DFT results

We ran r2SCAN+rVV10 on a free-standing (010) film of 6 cation layers cut from polar orthorhombic (Pca21) Hf0.5Zr0.5O2 (polar axis c, Hf and Zr in alternate planes, with 1 NH3 taken up on each face per 27 Å² cell) (remark: not checked against measurements) and found that its average bond distance in metal layer 1 counting inward from the surface (mean of top and bottom) is 2.115 angstrom, its average bond distance in metal layer 2 counting inward from the surface (mean of top and bottom) is 2.137 angstrom and its average bond distance in metal layer 3 counting inward from the surface (mean of top and bottom) is 2.144 angstrom.